crystal	space group	case	theory	remark	result
Ga3PN2	P-1, #2	-	r²SCAN	-	ω_max(Γ) of the simulation cell 737.4 cm-1; mixing energy relative to GaP and GaN in the R-3m structure 4.162 meV/atom
Sc4AlInN6 (010)	Cmmm, #65	film 6.7 angstroms in thickness	PBE	-	surface energy σ 0.97 J m⁻²
NaCl-type CrTe (001)	-	film 17.2 angstroms in thickness	r2SCAN+rVV10	-	electronic density of states near the Fermi level (within about 0.2 eV) 0.398 states/eV per atom; spin polarization near E_F 100 %; largest local spin magnetic moment μ_spin 4.020 μ_B
NiFe (11-20)	R-3m, #166	film 6.2 angstroms in thickness	PBEsol	-	surface energy σ 2.61 J m⁻²
VW2N3	Amm2, #38	neutral W vacancy (Vac_W) (site 1 of 2), 30-atom simulation cell	vdW-DF-cx	-	electronic density of states near the Fermi level (within about 0.4 eV) 0.326 states/eV per atom
MnFe2Co	Cmmm, #65	-	PBEsol	-	E_form 0.07 eV atom⁻¹
Ge4SSe2Te	R3m, #160	-	PBE0	-	calculated largest spacing between adjacent energy levels near the Fermi level 1.266 eV; calculated E_LUMO − E_HOMO 1.266 eV
CaSeO4	I41/a, #88	F at the O position (F_O), site fraction 1/16	r2SCAN+D3(BJ)	-	total magnetization of the cell 1 μ_B; largest local spin magnetic moment μ_spin 0.171 μ_B
MgCd2Zn2Te5	R3m, #160	-	PET-OMat-S+D3(BJ) (machine-learned potential)	-	lowest ω_opt(Γ) (< 0 if imaginary) 19.99 cm-1
YAlSc4N6	Cm, #8	-	LDA	-	mean atomic volume 11.0 Å³/atom
SrCaSbI	P4/mmm	-	PBEsol	without LO-TO splitting	highest-frequency Γ mode without LO–TO splitting 167 cm-1
Ba2Pd4P2SbAs	I4mm, #107	-	PBE	-	mean atomic volume 22.9 Å³/atom